Q: What does r2SCAN on HSE06 geometries give for La on Al's site in alpha-Al2O3 (space group R-3c) (charge +1, spin 1/2, about C1 symmetry, nucleus: Al with 6 O at 1.84 to 1.98 Å, 1.88 Å from the atom with the most spin)?
A: The e²qQ/h of ²⁷Al is 1.47 MHz and the N↑ − N↓ in the atom's Voronoi cell is -0.004 electrons.

Q: What does DFT-HSE06 give for the H_i–Va_N pair in aluminium nitride (AlN) (charge -1, spin 1/2, about C1 symmetry, nucleus: Al with 3 N at 1.90 to 1.94 Å, 3.07 Å from the atom with the most spin)?
A: The e²qQ/h of ²⁷Al is 3.87 MHz, the η_EFG is 0.62, the N↑ − N↓ in the atom's Voronoi cell is 0.162 electrons, the local s-channel spin population (PAW-sphere projection) is 0.021 electrons, the spin-up minus spin-down p occupation in the atom's PAW sphere is 0.032 electrons and the N_d↑ − N_d↓ in the atom's PAW sphere is 0.008 electrons.